Computed values

According to r2SCAN, the (100) surface of EuIr2Si2 in I4/mmm (6.1 Å film) has a net magnetization of 1.3 μ_B/atom.
At the HSE06 level, Fe<sub>5</sub>Ni(010) surface in C2/m (3.6-Å-thick slab) (remark: not the ground state) shows a net magnetization of 2.7 μ_B/atom.
According to r2SCAN, Rh<sub>4</sub>Co in C2/m has a net magnetization of 0.6 μ_B/atom.
At the HSE06 level, Sc<sub>3</sub>FeIn<sub>3</sub>Ge<sub>2</sub>(10-10) surface in P-62m (6.1-Å-thick slab) shows a net magnetization of 0.3 μ_B/atom.
According to r2SCAN+rVV10, the (10-11) surface of Mn3Ga4 in R-3m (7.1 Å film) has a net magnetization of 1.6 μ_B/atom.
At the mTASK level, RuTlTeO<sub>6</sub> in P312 shows a net magnetization of 0.1 μ_B/atom.
According to BLYP, MnPd<sub>2</sub>Au<sub>3</sub>Ni<sub>6</sub> in Pmm2 has a net magnetization of 0.6 μ_B/atom.
At the HSE06 level, ordered Mn<sub>2</sub>Ga<sub>0.5</sub>Al<sub>0.5</sub>(100) surface in Cmmm (7.8-Å-thick slab) shows a net magnetization of 2.4 μ_B/atom.
At the r2SCAN level, FeCoPd2Ni5 in Cm shows a net magnetization of 1.0 μ_B/atom.
At the HSE06 level, Co<sub>2</sub>Zn<sub>2</sub>Ga(100) surface in P4/mbm (5.9-Å-thick slab) shows a net magnetization of 0.7 μ_B/atom.
At the LDA level, MnPd<sub>4</sub> in I4/m (remark: not the ground state) shows a net magnetization of 0.9 μ_B/atom.
At the HSE06 level, MnFeGa(110) surface in I4mm (7.3-Å-thick slab) shows a net magnetization of 2.1 μ_B/atom.
At the HSE06 level, a (10-10) film of CoNiGe (about 11 Å thick (on the ordered crystal's own axes), with Pt for the outermost Co) shows a net magnetization of 0.4 μ_B/atom.
At the GAM level, D03 Fe<sub>3</sub>Co in Fm-3m shows a net magnetization of 2.5 μ_B/atom. As measured, Fe3Co (phase not stated) has a saturation moment per atom of 2.5 μB (approximate peak value of Fe-Co alloys near this composition).
According to r2SCAN+rVV10, alpha-Sr<sub>2</sub>VO<sub>4</sub>(100) surface in I4/mmm (5.7-Å-thick slab) has a net magnetization of 0.1 μ_B/atom.
At the WC level, Cr<sub>2</sub>GaC(11-20) surface in R-3m (8.5-Å-thick slab) shows a net magnetization of 0.6 μ_B/atom.